AgCo2Mg6 (space group P-3m1) / HSE12s / near-Fermi-level density of states (DOS, window half-width ≈ 0.2 eV): 0.267 states/eV per atom / spin polarization P close to the Fermi level: -9.96 % / largest single-site spin moment (m_max): 2.032 μ_B
C6H8Cl2N2Ni (space group P2/c) / HSE12s+SOC (remark: doubtful) / direction-averaged hole mass m_h (harmonic mean): 7.004 mₑ
Sn4V (space group I-42m), +2% uniaxial strain along [100] / PBEsol / near-Fermi-level density of states (DOS, window half-width ≈ 0.4 eV): 0.631 states/eV per atom / largest single-site spin moment (m_max): 1.220 μ_B / strain energy: 1.289 meV/atom / σ (uniaxial, tension positive): 0.580 GPa
Zn2PbSrO2S2 (space group P3m1), -1.2% uniaxial strain along [11-20] / rev-vdW-DF2 / calculated E_g^dir: 2.200 eV